Simulation summary

formula; symmetry; system; method; remark; result
In2Ga2SSe3; No. 6; biaxially strained by -3% in the (001) plane, cell otherwise fixed; rVV10; -; "strain energy 15.31 meV/atom; mean in-plane stress σ_∥ (positive = tensile) -3.215 GPa"
monoclinic gallium oxide; -; biaxially strained by +2.4% in the (100) plane, cell otherwise fixed; r²SCAN; -; "strain energy 15.25 meV/atom; mean in-plane stress σ_∥ (positive = tensile) 9.182 GPa"
BiCuO4; No. 65; +1% biaxial strain parallel to (001); PET-OMat-S (machine-learned potential); -; "strain energy 1.408 meV/atom; mean in-plane stress σ_∥ (positive = tensile) 1.827 GPa"
rock-salt SrO; Fm-3m; +2.25% uniaxial strain along [001], other dimensions held; r²SCAN; -; "strain energy 4.324 meV/atom; applied uniaxial stress (σ > 0 for tension) 3.612 GPa"
AlB2N3; No. 156; +1% biaxial strain parallel to (11-20); PBEsol; -; "strain energy 3.135 meV/atom; mean in-plane stress σ_∥ (positive = tensile) 6.826 GPa"
AlN; F-43m; -2% uniaxial strain along [110]; TM; -; "strain energy 4.386 meV/atom; applied uniaxial stress (σ > 0 for tension) -6.727 GPa"
Mg2AgZn2Hg; C2/m; +2.25% biaxial strain in the (001) plane, other dimensions held; PBEsol; doubtful; strain energy 10.00 meV/atom
In2NAs; No. 115; -0.8% biaxial strain parallel to (001); PET-OMAD-S (machine-learned potential); -; "strain energy 1.037 meV/atom; mean in-plane stress σ_∥ (positive = tensile) -0.905 GPa"
Ga3AlPAs3; Pmm2; +1.5% biaxial strain in the (001) plane; GFN1-xTB (tight binding); -; "strain energy 2.654 meV/atom; mean in-plane stress σ_∥ (positive = tensile) 1.220 GPa"
H2HgNCl; No. 51; -1% axial strain in the [010] direction; MACE-MPA-0+D3(BJ) (machine-learned potential); -; "strain energy 0.121 meV/atom; applied uniaxial stress (σ > 0 for tension) -0.246 GPa"
Pd3AgCu2; No. 164; +1.2% shear deformation between [11-20] and [0001]; EAM (force field); -; "strain energy 0.227 meV/atom; shear stress 0.424 GPa"
ordered Sn0.2Si0.3Ge0.5; No. 160; +2.25% shear deformation between [0001] and [1-100]; LDA; -; "strain energy 1.569 meV/atom; shear stress 0.967 GPa"
Li2O (lithium oxide); No. 136; -1.5% axial strain in the [100] direction; PET-MAD-S 1.6 (machine-learned potential); -; "strain energy 0.264 meV/atom; applied uniaxial stress (σ > 0 for tension) -0.418 GPa"
SrSnO3 (strontium stannate); No. 63; -1.6% axial strain in the [100] direction; CHGNet 0.3.0+D3(BJ) (machine-learned potential); -; "strain energy 2.253 meV/atom; applied uniaxial stress (σ > 0 for tension) -3.491 GPa"
K2Ca2BiAs; No. 99; +1.5% biaxial strain parallel to (001); SevenNet-0 (machine-learned potential); -; "strain energy 1.411 meV/atom; mean in-plane stress σ_∥ (positive = tensile) 0.392 GPa"
InB4NAs4; No. 160; +2.4% biaxial strain parallel to (10-10); r²SCAN; -; "strain energy 16.03 meV/atom; mean in-plane stress σ_∥ (positive = tensile) 7.190 GPa"
ordered Ga0.5Al0.5N; No. 8; +1.5% axial strain in the [100] direction; r²SCAN; -; "strain energy 2.328 meV/atom; applied uniaxial stress (σ > 0 for tension) 4.568 GPa"
wurtzite InN; P63mc; -1.5% biaxial strain in the (10-10) plane; r²SCAN; -; "strain energy 5.246 meV/atom; mean in-plane stress σ_∥ (positive = tensile) -3.436 GPa"
Mg2CdHgTe4; P3m1; -1% biaxial strain in the (0001) plane; SevenNet-l3i5+D3(BJ) (machine-learned potential); -; "strain energy 1.268 meV/atom; mean in-plane stress σ_∥ (positive = tensile) -0.598 GPa"
Rb2BiSbO4; No. 5; +3% strain along [100], no Poisson relaxation; optPBE-vdW; -; "strain energy 2.386 meV/atom; applied uniaxial stress (σ > 0 for tension) 1.342 GPa"
SnSiGe2; Pmm2; -0.8% uniaxial strain along [100]; LDA; -; "strain energy 0.475 meV/atom; applied uniaxial stress (σ > 0 for tension) -0.790 GPa"
MgTlBiCl6; P312; +1.2% biaxial strain in the (11-20) plane; r²SCAN; -; "strain energy 0.564 meV/atom; mean in-plane stress σ_∥ (positive = tensile) 0.243 GPa"
1T-tin diselenide; No. 164; -1% axial strain in the [0001] direction; r2SCAN+D3(BJ); -; "strain energy 0.254 meV/atom; applied uniaxial stress (σ > 0 for tension) -0.272 GPa"
ZnTe; F-43m; +2.4% uniaxial strain along [001], other dimensions held; LDA; -; "strain energy 3.126 meV/atom; applied uniaxial stress (σ > 0 for tension) 1.857 GPa"